First-principles data

compound	symmetry	system	method	remark	heat of formation [eV/atom]
orthorhombic CsSnIClBr	Pmm2	2 + 2 superlattice	PBEsol	-	-1.3
trigonal TaSnC$_{2}$	P3m1	2 + 2 superlattice	SevenNet-0 (machine-learned potential)	-	0.4
tetragonal Al$_{2}$LaSbO$_{6}$	P4/mmm	1 + 1 superlattice	PBEsol+D3(BJ)	-	-2.8
monoclinic Ga$_{2}$AlBN$_{2}$As$_{2}$	Pc	2 + 2 superlattice	r²SCAN	doubtful: it includes the strain energy of another functional's geometry	-0.3
BaCaZrNbO6	Cm	1 + 1 superlattice	LAK	doubtful: it includes the strain energy of another functional's geometry	-3.3
monoclinic Sn$_{2}$Pb$_{2}$S$_{2}$SeTe	Pm	2 + 2 superlattice	PBEsol	-	-0.4
YAuGe	P63mc	-	PET-OMat-S (machine-learned potential)	-	-0.9
Zn2SSe	P3m1	-	PET-MAD-S 1.6 (machine-learned potential)	-	-0.9
InGaAlAs2Sb	Pmm2	1 + 1 superlattice	PET-OMat-S (machine-learned potential)	-	-0.2
orthorhombic ordered Ta$_{0.5}$Nb$_{0.5}$N	Pmm2	4 + 4 superlattice	MACE-MPA-0 (machine-learned potential)	-	-1.0
monoclinic ordered ZnTe$_{0.5}$S$_{0.5}$	Cm	-	r²SCAN	-	-0.7
hexagonal ordered LaBr$_{1.5}$Cl$_{1.5}$	P-6	1 + 1 superlattice	PBEsol	-	-2.3
orthorhombic La$_{3}$Lu	Imm2	-	r²SCAN	-	0.0
cubic Cs$_{2}$CdPbBr$_{6}$	Fm-3m	-	PBEsol	-	-1.4
hexagonal TiMoS$_{4}$	P-6m2	-	LDA	doubtful: it includes the strain energy of another functional's geometry	-1.2
trigonal HfMoCN	P3m1	1 + 1 superlattice	optB88-vdW	doubtful: it includes the strain energy of another functional's geometry	-0.7